Crystal & Space group & Functional & Volume per atom [Å3/atom] \\
\hline
orthorhombic CuO3Ru & Pmmm, orthorhombic & BEEF-vdW & 11.7 \\